Calculated properties

crystal	case	theory	remark	quadrupole coupling C_Q of ²H [MHz]	field-gradient asymmetry η
amorphous In-Ga-Zn oxide (In:Ga:Zn = 1:2:1)	H atom (neighbours Ga at 1.55 Å (which has 3 O); nearest O at 2.57 and 2.66 Å) at an O vacancy holding two H (charge 0; as two H on metals; the missing O was bonded to 1 In, 2 Ga and 1 Zn; nearest metals Ga at 1.8 Å, Ga at 2.1 Å, In at 2.1 Å, Zn at 2.6 Å and Zn at 3.6 Å)	r²SCAN	such values missed their lab check, which had only other elements; a learned potential made the glass	0.079	0.02